| crystal | space group | case | theory | remark | result |
|---|---|---|---|---|---|
| tetragonal Mo2N | - | [110], [001] shear strain component = +3.6% | DFT-LDA | - | density of states within about 0.2 eV of the Fermi level 0.705 states/eV per atom |
| In2Al3AsP4 | R3m | - | M08-HX | - | calculated band gap 3.41 eV |
| Cd1 Mg1 Mn2 Te4 | R3m, No. 160 | - | HSE12s | not the ground state | volume 34.0 Å³/atom |
| Ni1 Ru3 Zr2 | R-3m, No. 166 | - | SevenNet-l3i5 (machine-learned potential) | - | shear modulus (Hill average) 28.97 GPa; Young's modulus (Hill average) 82.70 GPa; elastic constant C11 244.0 GPa; elastic constant C12 182.5 GPa; elastic constant C13 163.7 GPa; elastic constant C33 209.4 GPa |
| C10H10Br2N2 | P-1 | - | HISS | - | calculated band gap 2.53 eV |
| MoSi3C4 | Fmm2 | Aem2 order | hybrid DFT (HSE06) | - | magnetic moment 0.25 μB/atom |
| I1 Li6 O5 P1 | F-43m, No. 216 | +3% biaxial strain parallel to (001) | DD-PBE0 | - | calculated smallest direct gap 8.047 eV |
| Ga1 In3 N3 Sb1 | P3m1, No. 156 | +1.5% uniaxial deformation along [0001], cell otherwise fixed | hybrid DFT (HSE06) | - | density of states within about 0.2 eV of the Fermi level 0.140 states/eV per atom |
| ScTi2As | Cmcm | - | hybrid DFT (HSE06) | - | formation energy -0.78 eV/atom |
| FeCo2Pt5Ni2 | P2/m | - | DFT (PBEsol) | without LO-TO splitting | highest zone-center phonon 257 cm-1 |
| Co1 Ir1 Zr2 | R-3m, No. 166 | - | DFT (r2SCAN) | - | magnetic moment 0.00 μB/atom |
| Cs2InCrI6 | Fm-3m | - | r2SCAN+SOC | not the ground state | magnetic moment 0.30 μB/atom |
| B1 YAs | - | - | hybrid DFT (HSE06) | without LO-TO splitting | highest zone-center phonon 177 cm-1 |
| F3 Kr1 | P2_1/c, No. 14 | - | r2SCAN-L | - | calculated smallest direct gap 2.908 eV |
| hcp Cu | - | +3% biaxial strain parallel to (0001) | GFN1-xTB (tight binding) | - | lowest optical phonon at the zone centre (negative if imaginary) 74.70 cm⁻¹ |
| Al3 Ni2 Rh1 | P3m1, No. 156 | - | MACE-MPA-0 (machine-learned potential) | - | lowest optical phonon at the zone centre (negative if imaginary) 64.82 cm⁻¹ |